DFT results

An O atom (neighbours Zn at 1.88 Å (which has 4 O), Zn at 1.91 Å (3 O), Zn at 1.93 Å (4 O)) in amorphous Ga-Zn oxide (Ga:Zn = 1:2) (defect-free, quenched sample 4, 1 eV broadening, energy scale calibrated to ZnO's measured peak) was studied in r2SCAN with a full core hole (remark: such values missed their lab check; a learned potential made the glass), where its O K-edge onset energy (σ = 0.25 Mb) equals 531.76 eV, its centre of gravity of the oxygen K-edge X-ray absorption spectrum over 528–548 eV equals 538.46 eV, its E$_{peak}$ (O K-edge XAS, peak 1 of 3) equals 534.0 eV, its O K-edge absorption peak energy (2nd of 3 peaks) equals 541.9 eV and its energy of the 3rd of 3 absorption maxima at the oxygen K edge equals 544.1 eV.
Within r2SCAN with a full core hole, an O atom (neighbours Ga at 1.88 Å (which has 4 O), Zn at 1.94 Å (4 O), Zn at 1.95 Å (4 O), Ga at 2.32 Å (5 O)) in non-crystalline Ga-Zn oxide of metal composition Ga:Zn = 1:1 (quenched sample no. 5, free of defects, convolved with a 1 eV broadening function, energies calibrated on the observed peak of ZnO) (remark: such values missed their lab check; a learned potential made the glass) is found to have an O K-edge onset energy (σ = 0.25 Mb) of 532.50 eV, a centre of gravity of the oxygen K-edge X-ray absorption spectrum over 528–548 eV of 538.86 eV, an E$_{peak}$ (O K-edge XAS, peak 1 of 3) of 534.3 eV, an O K-edge absorption peak energy (2nd of 3 peaks) of 540.5 eV and an energy of the 3rd of 3 absorption maxima at the oxygen K edge of 543.1 eV.
The O atom (of those within 4 Å) whose 1s level changes most at an O vacancy (charge +2) in non-crystalline In-Ga oxide of metal composition In:Ga = 1:5 was studied in r2SCAN with half a core hole (remark: such values missed their lab check; a learned potential made the glass; some sites aren't minima in HSE06; most sites include a lasting rearrangement of the glass), where its mean O K-edge absorption threshold energy over the 4 sites coordinated to 2 In and 2 Ga (defined at 0.25 Mb, 1 eV broadening, energy axis calibrated on the measured ZnO peak) equals 532.43 eV, its mean O K-edge absorption threshold energy over the 6 sites coordinated to 1 In and 2 Ga (defined at 0.25 Mb, 1 eV broadening, energy axis calibrated on the measured ZnO peak) equals 532.22 eV, its O K-edge XAS centroid (528–548 eV, 1 eV broadening, calibrated to the measured ZnO peak, averaged over 38 sites) equals 539.00 eV, its O K-edge absorption centroid (528–548 eV, 1 eV broadening, calibrated to the measured ZnO peak, minimum over 38 sites) equals 538.23 eV, its spectral centre of mass of the O K-edge absorption (528 to 548 eV, 1 eV smearing, calibrated using the measured peak of ZnO, maximum among 38 sites) equals 539.57 eV and its 1σ spread of the O K-edge absorption centroid over 38 sites equals 0.29 eV.
An O atom (neighbours Zn at 1.90 Å (which has 4 O), Zn at 1.99 Å (5 O), In at 2.18 Å (5 O), Ga at 2.19 Å (5 O)) in amorphous In-Ga-Zn-O (In:Ga:Zn = 2:1:3) (quenched sample no. 2, free of defects, convolved with a 1 eV broadening function, energies calibrated on the observed peak of ZnO) was studied in LAK with a full core hole on r2SCAN geometries (remark: such values missed their lab check; a learned potential made the glass), where its O K-edge onset energy (σ = 0.25 Mb) equals 531.79 eV, its centre of gravity of the oxygen K-edge X-ray absorption spectrum over 528–548 eV equals 538.66 eV, its E$_{peak}$ (O K-edge XAS, peak 1 of 2) equals 533.6 eV and its O K-edge absorption peak energy (2nd of 2 peaks) equals 539.7 eV.
Within r2SCAN with a full core hole, an O atom (neighbours In at 2.05 Å (which has 4 O), In at 2.14 Å (6 O), In at 2.22 Å (6 O), In at 2.51 Å (6 O)) in amorphous In-Ga oxide (In:Ga = 3:1) (defect-free, quenched sample 7, 1 eV broadening, energy scale calibrated to ZnO's measured peak) (remark: such values missed their lab check; a learned potential made the glass) is found to have an O K-edge onset energy (σ = 0.25 Mb) of 531.51 eV, a centre of gravity of the oxygen K-edge X-ray absorption spectrum over 528–548 eV of 537.89 eV, an E$_{peak}$ (O K-edge XAS, peak 1 of 3) of 533.9 eV, an O K-edge absorption peak energy (2nd of 3 peaks) of 537.2 eV and an energy of the 3rd of 3 absorption maxima at the oxygen K edge of 541.0 eV.
Within LAK with a full core hole on r2SCAN geometries, an O atom (neighbours Ga at 1.78 Å (which has 4 O), Ga at 1.95 Å (5 O), Ga at 1.96 Å (5 O)) in amorphous InGaZnO$_{4}$ quenched at 270 K/ps (quenched sample no. 7, free of defects, convolved with a 1 eV broadening function, energies calibrated on the observed peak of ZnO) (remark: such values missed their lab check; a learned potential made the glass) is found to have an O K-edge onset energy (σ = 0.25 Mb) of 532.44 eV, a centre of gravity of the oxygen K-edge X-ray absorption spectrum over 528–548 eV of 538.80 eV, an E$_{peak}$ (O K-edge XAS, peak 1 of 4) of 535.2 eV, an O K-edge absorption peak energy (2nd of 4 peaks) of 537.8 eV, an energy of the 3rd of 4 absorption maxima at the oxygen K edge of 540.2 eV and an O K-edge NEXAFS peak position (4th of 4) of 544.0 eV.
An O atom (neighbours Ga at 1.82 Å (which has 4 O), In at 2.05 Å (5 O), In at 2.15 Å (6 O); 1.91 Å from the defect) at an O vacancy (charge +2; the missing O was bonded to 2 In, 1 Ga and 1 Zn; nearest metals In at 2.3 Å, In at 2.6 Å, Zn at 2.7 Å, Ga at 2.7 Å and In at 3.4 Å) in amorphous In-Ga-Zn oxide (In:Ga:Zn = 2:3:1) (1 eV broadening, energy scale calibrated to ZnO's measured peak) was studied in r2SCAN with half a core hole (remark: such values missed their lab check; a learned potential made the glass), where its O K-edge onset energy (σ = 0.25 Mb) equals 531.72 eV, its centre of gravity of the oxygen K-edge X-ray absorption spectrum over 528–548 eV equals 538.81 eV, its E$_{peak}$ (O K-edge XAS, peak 1 of 4) equals 533.5 eV, its O K-edge absorption peak energy (2nd of 4 peaks) equals 535.4 eV, its energy of the 3rd of 4 absorption maxima at the oxygen K edge equals 538.4 eV and its O K-edge NEXAFS peak position (4th of 4) equals 539.9 eV.
An O atom (neighbours Zn at 1.84 Å (which has 4 O), Ga at 1.87 Å (4 O), In at 2.16 Å (6 O); 2.16 Å from the defect) at an O vacancy (charge +2; the missing O was bonded to 1 In, 1 Ga and 1 Zn; nearest metals In at 2.1 Å, Ga at 2.1 Å, Zn at 2.4 Å, In at 3.2 Å and Ga at 3.3 Å) in amorphous In-Ga-Zn-O (In:Ga:Zn = 3:1:1) (broadened by 1 eV, energy scale aligned to the experimental peak of ZnO) was studied in r2SCAN with a full core hole (remark: such values missed their lab check; a learned potential made the glass), where its O K-edge onset energy (σ = 0.25 Mb) equals 531.78 eV, its centre of gravity of the oxygen K-edge X-ray absorption spectrum over 528–548 eV equals 538.86 eV, its E$_{peak}$ (O K-edge XAS, peak 1 of 3) equals 533.3 eV, its O K-edge absorption peak energy (2nd of 3 peaks) equals 536.7 eV and its energy of the 3rd of 3 absorption maxima at the oxygen K edge equals 544.0 eV.
An O atom (neighbours Zn at 1.97 Å (which has 5 O), Ga at 1.97 Å (4 O), In at 2.19 Å (3 O), In at 2.22 Å (6 O); 3.6 Å from the defect) at an O vacancy (charge 0; the missing O was bonded to 3 In; nearest metals In at 1.5 Å, In at 2.3 Å, In at 2.8 Å, In at 3.8 Å and In at 3.9 Å) in amorphous In-Ga-Zn-O (In:Ga:Zn = 4:1:1) (broadened by 1 eV, energy scale aligned to the experimental peak of ZnO) was studied in LAK with a full core hole on r2SCAN geometries (remark: such values missed their lab check; a learned potential made the glass; includes a lasting rearrangement of the glass), where its O K-edge onset energy (σ = 0.25 Mb) equals 532.18 eV, its centre of gravity of the oxygen K-edge X-ray absorption spectrum over 528–548 eV equals 538.57 eV, its E$_{peak}$ (O K-edge XAS, peak 1 of 3) equals 534.4 eV, its O K-edge absorption peak energy (2nd of 3 peaks) equals 538.1 eV and its energy of the 3rd of 3 absorption maxima at the oxygen K edge equals 541.9 eV.
Within r2SCAN with half a core hole, an O atom (neighbours In at 2.00 Å (which has 4 O), In at 2.12 Å (6 O), In at 2.16 Å (6 O); 2.0 Å from the defect) at an O vacancy (charge +2; the missing O was bonded to 3 In and 1 Zn; nearest metals In at 2.0 Å, Zn at 2.4 Å, In at 2.5 Å, In at 2.6 Å and Zn at 3.2 Å) in amorphous In-Zn oxide (In:Zn = 2:1) (1 eV broadening, energy scale calibrated to ZnO's measured peak) (remark: such values missed their lab check; a learned potential made the glass) is found to have an O K-edge onset energy (σ = 0.25 Mb) of 530.86 eV, a centre of gravity of the oxygen K-edge X-ray absorption spectrum over 528–548 eV of 538.26 eV, an E$_{peak}$ (O K-edge XAS, peak 1 of 4) of 533.8 eV, an O K-edge absorption peak energy (2nd of 4 peaks) of 536.3 eV, an energy of the 3rd of 4 absorption maxima at the oxygen K edge of 538.7 eV and an O K-edge NEXAFS peak position (4th of 4) of 546.0 eV.
Within r2SCAN with half a core hole, an O atom (neighbours Ga at 1.83 Å (which has 4 O), Zn at 1.89 Å (3 O), Zn at 2.06 Å (4 O); 3.32 Å from the defect) at an O vacancy (charge 0; the missing O was bonded to 2 Ga and 1 Zn; nearest metals Ga at 1.2 Å, Ga at 1.5 Å, Zn at 2.7 Å, Ga at 3.5 Å and Zn at 3.6 Å) in amorphous Ga-Zn oxide (Ga:Zn = 2:1) (1 eV broadening, energy scale calibrated to ZnO's measured peak) (remark: such values missed their lab check; a learned potential made the glass; includes a lasting rearrangement of the glass) is found to have an O K-edge onset energy (σ = 0.25 Mb) of 532.14 eV, a centre of gravity of the oxygen K-edge X-ray absorption spectrum over 528–548 eV of 538.85 eV, an E$_{peak}$ (O K-edge XAS, peak 1 of 4) of 533.5 eV, an O K-edge absorption peak energy (2nd of 4 peaks) of 535.1 eV, an energy of the 3rd of 4 absorption maxima at the oxygen K edge of 537.8 eV and an O K-edge NEXAFS peak position (4th of 4) of 542.4 eV.
An O atom (neighbours In at 2.06 Å (which has 4 O), In at 2.10 Å (5 O), In at 2.21 Å (6 O); 2.65 Å from the defect) at an O vacancy (charge +2; the missing O was bonded to 3 In; nearest metals In at 2.1 Å, In at 2.2 Å, In at 2.5 Å, In at 3.4 Å and In at 3.8 Å) in a-In$_{2}$O$_{3}$ (broadened by 1 eV, energy scale aligned to the experimental peak of ZnO) was studied in r2SCAN with a full core hole (remark: such values missed their lab check; a learned potential made the glass), where its O K-edge onset energy (σ = 0.25 Mb) equals 530.65 eV, its centre of gravity of the oxygen K-edge X-ray absorption spectrum over 528–548 eV equals 537.93 eV, its E$_{peak}$ (O K-edge XAS, peak 1 of 2) equals 533.1 eV and its O K-edge absorption peak energy (2nd of 2 peaks) equals 539.1 eV.